Calculated properties

When InAl3SbAs3 (P3m1) (+1% biaxial strain in the (0001) plane) is calculated with HSE, the calculated minimum direct band gap is 1.111 eV, the E(ε) − E(0) is 2.259 meV per atom and the average of the two in-plane principal stresses (tension taken as positive) is 1.397 GPa. We ran HSE on RuGaCl6 (R-3) (-3% (0001) biaxial strain) and found that its perpendicular strain ε_⊥ along the (0001) normal is 2.034 %. We ran AM05 on TiPdNiGa (F-43m) and found that its atomic volume is 13.5 A^3/atom. When Sc6Co3AsP2 (C2) (under 5 GPa) is calculated with r²SCAN, the distance from Sc to its farthest first-shell neighbor is 2.816 Å and the change in cell volume is -3.979 %.